Calculated properties

| formula | symmetry | case | functional | remark | result |
|---|---|---|---|---|---|
| Ba<sub>3</sub>NiSb<sub>2</sub>O<sub>9</sub> | P-3m1 | neutral Ni-on-Sb antisite defect, 30-atom cell, from the pure elements | r²SCAN+rVV10 | doubtful: it includes the strain energy of another functional's geometry | energy of formation 4.87 eV |
| Ta<sub>2</sub>MoSi<sub>2</sub>(100) | P4/mbm | 6.5 Å film | HSE06 hybrid DFT | - | calculated E<sub>gap</sub> 0.28 eV |
| L12 TiPt3 | Pm-3m | Al substituting for Pt, 1 in 24 | PET-OMat-S (machine-learned potential) | - | substitutional energy -0.08 eV |
| pyrochlore-type lanthanum zirconate | - | Sn on the Zr site, 1 in 8 | DD-RSH-CAM | - | calculated largest energy gap near the Fermi level 6.973 eV; calculated energy gap between occupied and unoccupied states 6.973 eV |
| Ti<sub>4</sub>Nb<sub>4</sub>Zn | I4/mmm | neutral Zn-on-Nb antisite defect, 27-atom cell | HSE06 hybrid DFT | - | mean density of states in a window of roughly ±0.4 eV centred on E<sub>F</sub> 0.887 states/eV per atom |
| Ga<sub>3</sub>Al<sub>2</sub>AsNP<sub>3</sub> | C222<sub>1</sub> | - | DFT (PBEsol) | - | enthalpy of formation -0.47 eV atom⁻¹ |
| AgIn3As2S2 | P-4m2 | neutral In vacancy (next to 4 As), 32-atom cell, from the pure elements | r²SCAN+D3(BJ) | doubtful: it includes the strain energy of another functional's geometry | energy of formation 3.84 eV |
| K<sub>3</sub>BP<sub>2</sub> | C2/c | neutral B vacancy defect, 24-atom cell | r2SCAN meta-GGA | doubtful | calculated largest energy gap near the Fermi level 0.718 eV |
| Na2Fe2OSe2 | I4/mmm | - | HSE12s | - | magnetic moment per atom 1.14 μ_B/atom |
| tetragonal Pt<sub>3</sub>Al | P4/mbm | Bi on the Al site, 1 in 8 | DFT (PBEsol) | - | substitutional energy 2.88 eV |
| Nb<sub>3</sub>Al<sub>2</sub>(100) | P4/mbm | 10.4 Å film | r2SCAN meta-GGA | - | average nearest-neighbour interatomic distance 2.623 Å; separation of the film's two opposite outermost atomic planes 9.230 Å; smallest interatomic separation 2.534 Å |
| ScTiGe<sub>4</sub>(010) | Amm2 | 3.7 Å film | HSE06 hybrid DFT | - | mean density of states in a window of roughly ±0.2 eV centred on E<sub>F</sub> 0.313 states/eV per atom |